Simulation summary

RPBE gives wolframite-type nickel tungstate a highest zone-centre mode frequency (LO/TO splitting included) of 812 cm^-1.

HSEsol gives inverse spinel nickel ferrite (Imma) a highest zone-centre mode frequency (LO/TO splitting included) of 731 cm^-1.